First-principles data

Compound  Symmetry  Case  Theory  Remark  Result  measured
CrTi<sub>2</sub>V<sub>2</sub>O<sub>8</sub>  No. 1  -  r2SCAN+U  -  volume per atom 10.2 A^3/atom  -
CrTiNbO<sub>6</sub>  No. 143  -  PBEsol+U  -  high-frequency dielectric constant 7.79; lowest optical phonon frequency at Γ 95 cm⁻¹; top of the phonon spectrum at Γ with the LO–TO correction applied 799 cm⁻¹; static birefringence 6.79; wavenumber of the lowest infrared-active vibration 95 cm⁻¹  -
TiSiAs  No. 129  -  DFT (r2SCAN)  -  volume per atom 15.7 A^3/atom  -
Li<sub>5</sub>Zn<sub>2</sub>Ni<sub>3</sub>In<sub>5</sub>O<sub>15</sub>  No. 44  -  DFT (r2SCAN)  -  max. atomic moment 1.62 μ_B; magnetization 0.00 T; FM stabilisation energy against the most favourable competing order -63 meV per magnetic atom  -
MgMnSn  Pnma  -  DFT (r2SCAN)  -  enthalpy of formation -0.12 eV per atom  -
CuScTe<sub>2</sub>  No. 156  temperature: 900, bands: hse06, carriers: electrons, doping: 19  strained cells' levels (r2SCAN, without spin-orbit coupling)  -  electron deformation potential 1.3 eV  -
(100) IrSbTe surface  No. 198  -  DFT (r2SCAN)  -  surface formation energy 1.05 J/m²  -
(11-26) TiSnCl<sub>6</sub> surface  No. 146  -  r2SCAN+rVV10  perhaps lowered by a distortion  surface formation energy 0.39 J/m²  -
NaNbO<sub>3</sub>  No. 163  -  r2SCANh  without LO-TO splitting  highest-frequency Γ mode without LO–TO splitting 764 cm⁻¹  -
Y<sub>2</sub>Tc<sub>3</sub>Si  No. 194  -  r2SCAN+rVV10  -  volume per atom 17.8 A^3/atom  -
Ho6IrO12  R-3  -  DFT (r2SCAN)  -  mean free path above which phonons carry half of the heat at room temperature (Boltzmann transport, r²SCAN) 48.9 nm; r2SCAN BTE 4ph share of heat-carrying phonon scattering at room temperature 7.8 %  -
TlTa<sub>3</sub>O<sub>8</sub>F<sub>2</sub>  No. 65  -  a calculation of effective masses (r2SCAN on HSE06's structure, without spin-orbit coupling)  -  abs(E<sub>c</sub>↑ − E<sub>c</sub>↓) 0.00 eV; energy of the next band above the CBM at the same k-point, relative to the CBM 1.58 eV; minimum VB1–VB2 splitting over states near the VBM 0.00 eV; hole effective mass in the lightest direction 1.16 m₀; hole effective mass in the heaviest direction 22.9 m₀; magnitude of the exchange splitting of the valence band edge 0.00 eV  -
Pt<sub>2</sub>ThSe<sub>4</sub>  No. 12  -  r2SCAN+rVV10  -  volume per atom 23.8 A^3/atom  -
KCuZn<sub>12</sub>  No. 226  spin-orbit: if heavy  phonons alone in r2SCAN, at 300 K  -  ρ<sub>ph</sub>(300 K) from r2SCAN with any SOC correction 28.09 μΩ·cm; electron λ<sub>mfp</sub> (300 K, r2SCAN, any SOC correction applied) 8.3 nm  -
RhGeTe  No. 61  -  DFT (r2SCAN)  -  shear elastic modulus 78 GPa; Young's modulus of elasticity 191 GPa  -
stannite Cu2CdSiTe4  I-42m  -  DFT (r2SCAN)  -  net spin moment 0.00 μB/atom  -
fluorite-type PtGa2  Fm-3m  -  DFT (r2SCAN)  -  net spin moment 0.00 μB/atom  -
PtGe<sub>2</sub>S<sub>2</sub>  No. 148  -  r2SCAN+rVV10  -  shear elastic modulus 58 GPa; Young's modulus of elasticity 141 GPa  -
SnGeTe<sub>2</sub>  No. 227  -  r2SCAN+rVV10  -  bulk modulus 51 GPa  -
rock-salt CaO  Fm-3m  -  r2SCAN, Reuss's bound at 300 K  -  Reuss bulk modulus K<sub>R</sub> at room temperature (r2SCAN) 111.1 GPa  bulk modulus = 114.7 GPa (cubic)
Ga  No. 58  -  DFT (PBEsol)  -  calculated density 6.10 g/cm³; energy above the convex hull of competing phases 58 meV per atom; electronic DOS g(E<sub>F</sub>) 0.34 per eV per atom  Ga (orthorhombic, Cmce): density = 5.904 g/cm³ (302.8 K, solid)
ZrTiN<sub>2</sub>  No. 166  -  DFT (r2SCAN)  -  volume per atom 10.8 A^3/atom  -
Au<sub>2</sub>InGaTe<sub>4</sub>  No. 82  -  DFT (r2SCAN)  -  shear elastic modulus 8 GPa; Young's modulus of elasticity 22 GPa  -
Pb<sub>15</sub>Ti<sub>16</sub>SnO<sub>48</sub>  No. 99  -  DFT (r2SCAN)  -  enthalpy of formation -2.54 eV per atom  -